Within HSE06, a neutral scandium-on-bismuth antisite defect (Sc$_{Bi}$) (3-fold site) in Ba$_3$Sc$_2$Bi$_4$ (No. 12) (27-atom cell, from the pure elements) (remark: doubtful: it includes the strain energy of another functional's geometry) is found to have a defect formation energy of 3.80 eV.

A gold dopant on a nickel site (Au$_{Ni}$) in CaNiGa$_4$ (No. 51) (1 in 4) was studied in r2SCAN, where its lattice constant a equals 7.589 Å, its lattice constant b equals 4.008 Å, its lattice constant c equals 7.065 Å, its mean distance from the doped site to its 9 nearest neighbours equals 2.706 Å and its change in volume per atom equals 3.890 %.

Within PBEsol, In2CrTeO8 (Cmmm) is found to have a bulk modulus of 180 GPa.

A neutral lithium-on-manganese antisite defect (Li$_{Mn}$) in lithium manganese dioxide (LiMnO$_2$) (No. 70) (32-atom cell) was studied in SOGGA, where its calculated gap between filled and empty levels equals 0.000 eV.

A zinc dopant on a silicon site (Zn$_{Si}$) in Co$_2$FeSi (No. 225) (1 in 8) was studied in r2SCAN, where its lattice constant a equals 5.600 Å, its mean distance from the doped site to its 8 nearest neighbours equals 2.476 Å and its change in volume per atom equals 0.055 %.

Within AM05, WNi$_3$ (No. 223) is found to have a density of states within about 0.4 eV of the Fermi level of 0.435 states/eV per atom.

Within HSE06, a tungsten dopant on a zirconium site (W$_{Zr}$) in YZr$_2$Pt$_9$ (No. 123) (1 in 4) is found to have a density of states within about 0.4 eV of the Fermi level of 0.163 states/eV per atom.

Within SCAN, Mg$_2$MnGaN$_4$ (No. 31) is found to have a net moment of 0.25 μB/atom.

Within PBEsol, Pd5Ni (P4/mmm) (remark: without LO-TO splitting) is found to have a top optical phonon of 246 cm-1.

Within PBEsol, a (110) film of V5Cr3 (about 8 Å thick, with Mo for the outermost Cr) is found to have a mean distance to the nearest neighbour of 2.474 Å, a height between the outermost atoms of 6.368 Å and a distance from a replaced site to the nearest atom of the rest of the film of 2.478 Å.

Within r2SCAN, K$_2$Mg$_2$CuAgSe$_4$ (No. 2) (remark: doubtful) is found to have a hole mass (harmonic mean over directions) of 0.910 m_e.

a Sr$_2$CuCrO$_3$S(100) slab (No. 129) (9.7 Å film) was studied in r2SCAN+rVV10 (remark: doubtful: it includes the strain energy of another functional's geometry), where its surface energy equals 1.21 J/m2.

The (1 0 0) surface plane of Al<sub>3</sub>GaInP<sub>5</sub> (Imm2) (3.9 Å film) was studied in PET-MAD-S 1.6 (machine-learned potential), where its surface energy equals 0.74 J/m2.

an Ir$_2$Si(100) slab (No. 62) (7.9 Å film) was studied in HSEsol, where its density of states within about 0.2 eV of the Fermi level equals 0.419 states/eV per atom.

Co2NiCu2 (I4mm) was studied in vdW-DF-cx, where its density of states within about 0.2 eV of the Fermi level equals 0.971 states/eV per atom, its spin polarisation near the Fermi level equals -65.82 % and its largest spin moment on one atom equals 1.588 μB.

RhAl$_3$ (No. 194) was studied in HSE06, where its density of states within about 0.4 eV of the Fermi level equals 0.167 states/eV per atom.